Simulation summary

Task: estimate the r2SCAN with spin–orbit coupling result for positive charge carriers (holes) in monoclinic Ba2CaMgAl2F14 (space group C2/c) (remark: The holes are so heavy that they may hop rather than move in bands, which the calculation assumes).
Answer: thermoelectric power at room temperature and a carrier density of 1e+18 cm⁻³ 764 μV K⁻¹, thermoelectric power at room temperature and a carrier density of 1e+19 cm⁻³ 566 μV K⁻¹, thermoelectric power at room temperature and a carrier density of 1e+20 cm⁻³ 368 μV K⁻¹ and thermoelectric power at room temperature and a carrier density of 1e+21 cm⁻³ 176 μV K⁻¹